r²SCAN shifted to the HSE06 gap run on Li2N4PV (space group I-4) finished: refractive index perpendicular to the c axis at 589 nm = 2.50, index of refraction along c at a wavelength of 589 nm = 2.58